{"formula": "solid SrF2", "sg": "Fm-3m", "case": "etch reaction SrF2(s) + CH3COOH(g) → SrF(CH3COO)(g) + HF(g)", "xc": "ωB97M-V//r2SCAN+rVV10", "remark": "only r2SCAN+rVV10 has a lab check's verdict", "overall reaction energy per atom removed [eV]": 4.23}
{"formula": "fluorinated (111) surface of cubic bixbyite In2O3, 3.4 F atoms/nm²", "case": "reaction In* + 3 F* + THF(g) → In vacancy + InF3(THF)(g) at a top In atom (originally bonded to 3 O and 3 F), lateral cell area of 1.78 nm²", "xc": "rev-vdW-DF2//r2SCAN+rVV10", "remark": "not checked against measurements", "overall reaction energy per atom removed [eV]": 4.33}
{"formula": "bulk AlF3", "sg": "R-3c", "case": "etch reaction AlF3(s) + CF3COOH(g) → AlF2(CF3COO)(g) + HF(g)", "xc": "r2SCAN+rVV10", "overall reaction energy per atom removed [eV]": 3.19}
{"formula": "amorphous ZrF4", "case": "reaction Zr* + 4 F* + 2 NH3(g) → Zr vacancy + ZrF4(NH3)2(g) at a top Zr atom (originally bonded to 6 F), 1.39 nm² cell", "xc": "r2SCAN+rVV10", "remark": "not checked against measurements; one site of one small amorphous model", "overall reaction energy per atom removed [eV]": 1.06}
{"formula": "(001) SnF4", "case": "reaction Sn* + 4 F* + 4 HNMe2(g) → Sn vacancy + Sn(NMe2)4(g) + 4 HF(g) at a top Sn atom (originally bonded to 6 F), lateral cell area of 1.65 nm²", "xc": "rev-vdW-DF2//r2SCAN+rVV10", "remark": "r2SCAN+rVV10 missed its lab check on which materials etch", "overall reaction energy per atom removed [eV]": 5.40}
{"formula": "(001) CuCl2", "case": "reaction Cu* + 2 Cl* + CH3SH(g) → Cu vacancy + CuCl(SCH3)(g) + HCl(g) at a top Cu atom (originally bonded to 4 Cl), lateral cell area of 1.67 nm²", "xc": "RPBE//r2SCAN+rVV10", "remark": "r2SCAN+rVV10 missed its lab check on which materials etch; a lower magnetic state may exist; its electronic state is in doubt", "overall reaction energy per atom removed [eV]": 1.03}
{"formula": "solid PbF2", "sg": "Fm-3m", "case": "etch reaction PbF2(s) + HI(g) → PbFI(g) + HF(g)", "xc": "rev-vdW-DF2//r2SCAN+rVV10", "remark": "only r2SCAN+rVV10 has a lab check's verdict", "overall reaction energy per atom removed [eV]": 1.68}
{"formula": "solid Ga2O3", "sg": "C2/m", "case": "etch reaction 1/2 Ga2O3(s) + 3 HCl(g) + en(g) → GaCl3(en)(g) + 1.5 H2O(g) (en = ethylenediamine)", "xc": "rev-vdW-DF2//r2SCAN+rVV10", "remark": "only r2SCAN+rVV10 has a lab check's verdict", "overall reaction energy per atom removed [eV]": -1.69}
{"formula": "fluorinated m-ZrO2(-111) with 18.0 F/nm²", "case": "reaction Zr* + 4 F* + CH3CN(g) → Zr vacancy + ZrF4(CH3CN)(g) at a top Zr atom (originally bonded to 6 F; already out on the surface, 6.4 Å from its lattice site), rebuilt surface structure, A_cell = 1.33 nm²", "xc": "r2SCAN+rVV10", "remark": "not checked against measurements; the surface has many rebuilt forms, and lower ones may exist; the surface is metastable, as it has a lower form", "overall reaction energy per atom removed [eV]": 1.72}
{"formula": "GaF3(01-12) at its fivefold site", "case": "reaction Ga* + 3 F* + H2O(g) → Ga vacancy + GaF2(OH)(g) + HF(g) at a top Ga atom (originally bonded to 5 F), 2.01 nm² cell", "xc": "r2SCAN+rVV10", "remark": "this method missed its lab check on which materials etch", "overall reaction energy per atom removed [eV]": 4.93}
{"formula": "(010) YF3", "case": "reaction Y* + 3 F* + 2 HI(g) → Y vacancy + YFI2(g) + 2 HF(g) at a top Y atom (originally bonded to 8 F), lateral cell area of 1.66 nm²", "xc": "r2SCAN+rVV10", "remark": "this method missed its lab check on which materials etch", "overall reaction energy per atom removed [eV]": 6.67}
{"formula": "InF3(01-12)", "case": "reaction In* + 3 F* + Hdmae(g) → In vacancy + InF2(dmae)(g) + HF(g) (dmae = 2-dimethylaminoethoxide) at a top In atom (originally bonded to 6 F), 1.17 nm² cell", "xc": "RPBE//r2SCAN+rVV10", "remark": "r2SCAN+rVV10 missed its lab check on which materials etch", "overall reaction energy per atom removed [eV]": 2.84}
{"formula": "fluorinated rutile SnO2(110) (9.3 F/nm²)", "case": "reaction Sn* + 4 F* + 2 NMe3(g) → Sn vacancy + SnF4(NMe3)2(g) at a top Sn atom (originally bonded to 5 O and 1 F), lateral cell area of 1.29 nm²", "xc": "r2SCAN+rVV10", "remark": "not checked against measurements; sensitive to the slab's thickness", "overall reaction energy per atom removed [eV]": 2.89}
{"formula": "solid MgCl2", "sg": "R-3m", "case": "etch reaction MgCl2(s) + 2 H2O(g) → Mg(OH)2(g) + 2 HCl(g)", "xc": "ωB97M-V//r2SCAN+rVV10", "remark": "only r2SCAN+rVV10 has a lab check's verdict", "overall reaction energy per atom removed [eV]": 4.44}
{"formula": "bulk ZnF2", "sg": "P42/mnm", "case": "etch reaction ZnF2(s) + 2 Hdmae(g) → Zn(dmae)2(g) + 2 HF(g) (dmae = 2-dimethylaminoethoxide)", "xc": "HSE06-D3(BJ)//r2SCAN+rVV10", "remark": "only r2SCAN+rVV10 has a lab check's verdict", "overall reaction energy per atom removed [eV]": 2.24}